Computed values

A surface Si atom (bonded to 3 Co and 3 Si, and to O of the adsorbate; 0.1 Å below the adsorbate-free surface's top heavy atom) beside intact adsorbed EtCOOH on (111)-oriented CoSi2 with a bare surface ending in the atomic planes Si, Co, Si (at a coverage of 0.91/nm²) was studied in r2SCAN+rVV10 (remark: at best metastable, as a reacted form is lower), where its d_min(Si–Co) equals 2.26 angstrom, its Si-Co bond length (max) equals 2.29 angstrom, its d_min(Si–Si) equals 2.56 angstrom, its largest bonded Si–Si distance equals 2.58 angstrom and its Si–O(ads) bond length equals 1.81 angstrom.